{"compound": "vacuum-separated Hf₀.₅Zr₀.₅O₂ (100) slab containing 2 cation planes and constructed from the non-centrosymmetric orthorhombic structure (space group Pca2_1)", "system": "c-axis polarization, plane-by-plane Hf/Zr alternation, top and bottom each with 2 × (2 F in place of one O) per 26 Å² cell", "method": "r2SCAN+rVV10", "remark": "not checked against measurements", "mean bond length of F bound to 1 cation (at the polarization's negative face) [Å]": 1.89, "mean Bader charge of F bound to 1 cation (at the polarization's negative face) [e]": -0.66, "mean M–(μ_2-F) bond distance on the face with negative bound charge [angstrom]": 2.10, "Bader charge averaged over F atoms bound to 2 cations on the face with negative polarization charge [e]": -0.73, "mean M–(μ_3-O) bond distance on the face with negative bound charge [angstrom]": 2.11, "Bader charge averaged over O atoms bound to 3 cations on the face with negative polarization charge [e]": -1.32}